Computed values

wurtzite GaN, Fe on the Ga site paired with Be on the Ga site (FeGa–BeGa), charge 0, spin 3, about C1 symmetry, nucleus: Ga with 4 N at 1.93 to 1.95 Å, 5.52 Å from the atom with the most spin by r2SCAN on HSE06 geometries (remark: a state with opposed spins is lower; not HSE06's ground state) => ⁶⁹Ga nuclear quadrupole coupling eQV_zz/h 13.6 MHz, net spin within the atom's Voronoi cell -0.007 electrons
beta-Ga₂O₃, H at an interstitial site paired with Zn on the Ga site (Hᵢ–Zn_Ga), charge +1, spin 1/2, on the Ga site with 4 O at a mean 1.84 Å, about C1 symmetry, nucleus: Ga with 4 O at 1.81 to 1.86 Å, 3.3 Å from the atom with the most spin by PBEsol on HSE06 geometries => ⁶⁹Ga nuclear quadrupole coupling eQV_zz/h -24.0 MHz, net spin within the atom's Voronoi cell -0.001 electrons